| formula | space group | method | calculated E$_{gap}$ [eV] |
|---|---|---|---|
| pyrochlore Sc2Si2O7 | Fd-3m | GLLB-SC | 6.89 |
| CdNbPd$_2$ | P4/mmm | DFT-PBEsol | 0.00 |